Simulation summary

the LuCo$_{2}$Ge$_{2}$(100) surface (I4/mmm) (3.9 Å thick film) was studied in HSE06, where its computed energy gap equals 0.00 eV.
Within r2SCAN, Al replacing Ga (Al$_{\mathrm{Ga}}$) (next to 4 Ni and 8 Rh) in Rh$_{4}$NiAuGa$_{2}$ (P4/mmm) (1 in every 8 substituted) is found to have a DOS within ~0.4 eV of E$_{F}$ of 0.803 states/eV per atom, a degree of spin polarisation around E$_{F}$ of -14.88 %, a net spin magnetisation per cell of 8.643 μ_B and a largest local spin magnetic moment μ$_{spin}$ of 1.000 μ_B.
A neutral H self-interstitial (H$_{\mathrm{i}}$) in KSrRhH$_{6}$ (F$\bar{4}$3m) (cell size N$_{atoms}$ = 36) was studied in MS2, where its net spin magnetisation per cell equals 1 μ_B and its largest local spin magnetic moment μ$_{spin}$ equals 0.371 μ_B.
MgZn$_{4}$S$_{4}$Te (R3m) was studied in PBEsol+D3(BJ), where its formation energy from the elements equals -0.80 eV atom⁻¹.
Within r²SCAN+SOC, a neutral Mg vacancy (site 4 of 5) in Mg14AgIn (P4/mmm) (32-atom cell) is found to have a DOS within ~0.4 eV of E$_{F}$ of 0.422 states/eV per atom.
Within r²SCAN+rVV10, Mn$_{6}$CN$_{2}$ (P$\bar{3}$1m) is found to have a DOS within ~0.4 eV of E$_{F}$ of 0.524 states/eV per atom, a degree of spin polarisation around E$_{F}$ of -10.01 % and a largest local spin magnetic moment μ$_{spin}$ of 2.491 μ_B.
the Y$_{2}$ZnAl(110) surface (Fm$\bar{3}$m) (12.6 Å thick film) was studied in HISS, where its computed energy gap equals 0.00 eV.
Within LDA, Mg2TeSe (P4/mmm) is found to have an onset energy of strong light absorption (abs. coeff. 10/μm) of 2.781 eV, a reflectance (589 nm) of 29.20 %, a refractive index n (λ = 589 nm) of 3.351, a k at 589 nm of 0.031, a refractive index n (λ = 193 nm) of 1.723 and a k at 193 nm of 2.724.
Within r²SCAN+rVV10, Mn2Pd3 (I4/mmm) (remark: not the ground state) is found to have a computed energy gap of 0.00 eV.
the Cs$_{2}$SeCl$_{6}$(110) surface (Fm$\bar{3}$m) (14.5 Å thick film) was studied in PBEsol, where its valence band maximum below the vacuum level equals 6.79 eV.
Cl replacing S (Cl$_{\mathrm{S}}$) (site 2 of 6) in Cd$_{2}$HgS$_{3}$ (Cm) (1 in every 18 substituted) was studied in r2SCAN, where its lattice parameter a equals 15.50 Å, its b equals 4.197 Å, its unit cell dimension c equals 9.977 Å, its average of the 4 shortest interatomic distances from the doping site equals 2.841 Å and its change in average atomic volume equals 1.815 %.
In$_{7}$GaSe$_{8}$ (R3m) was studied in rVV10, where its formation energy from the elements equals -0.48 eV atom⁻¹.
Within r2SCAN, the RhCu$_{4}$Zn$_{5}$(110) surface (P4/mmm) (8.3 Å thick film) is found to have a surface energy γ of 1.42 J/m^2.
Zn replacing Cu (Zn$_{\mathrm{Cu}}$) in Ti$_{5}$CuSb$_{2}$ (C2/c) (1 in every 4 substituted) was studied in LDA, where its DOS within ~0.4 eV of E$_{F}$ equals 1.178 states/eV per atom.
Re substituting for Sb (site 2 of 3) in SbTe (P-3m1) (1 in 18) was studied in HSE06, where its computed HOMO-LUMO gap equals 0.000 eV.
Within r2SCAN, a 2D sheet of In$_{2}$PbF$_{4}$ (I4/mmm) (number of layers: 3) is found to have a computed direct gap E$_{g}$,dir of 1.983 eV.
Within MACE-MPA-0 (machine-learned potential), GaAlO$_{3}$ (R3c) is found to have an elastic stiffness c44 of 105.6 GPa, a Poisson's ratio (Hill) of 0.275, a longitudinal sound velocity v$_{l}$ (polycrystalline) of 8.520 km/s, a transverse elastic wave velocity in the polycrystal of 4.749 km/s and a θ$_{D}$^el of 748.3 K.
Pb replacing Pt (Pb$_{\mathrm{Pt}}$) in Fe$_{2}$Co$_{2}$PtNi$_{7}$ (P4/mmm) (1 in every 4 substituted) was studied in PBEsol, where its substitution energy E$_{sub}$ equals 0.91 eV.
Fe$_{2}$Co$_{2}$Ni (I4mm) was studied in PBEsol, where its magnetization M equals 1.72 μB per atom.
Within HISS+SOC, the AuTlS$_{2}$(100) surface (P4/mbm) (3.7 Å thick film) is found to have a computed energy gap of 1.52 eV.
The (101) surface of RaFAt (P4/nmm) (8.3 Å film) was studied in HISS, where its computed direct gap E$_{g}$,dir equals 3.547 eV.
the Zr$_{6}$Ti$_{12}$O(11$\bar{2}$0) surface (R$\bar{3}$m) (9.0 Å thick film) was studied in r2SCAN, where its DOS within ~0.2 eV of E$_{F}$ equals 1.045 states/eV per atom.
Within GW (G0W0 from r²SCAN), the InAlPSb(010) surface (Cc) (4.2 Å thick film) is found to have a computed direct gap E$_{g}$,dir of 3.228 eV.
Zn replacing Mg (Zn$_{\mathrm{Mg}}$) in SrCa$_{3}$Mg (Pm$\bar{3}$m) (1 in every 6 substituted) was studied in r2SCAN, where its substitution energy E$_{sub}$ equals -0.06 eV.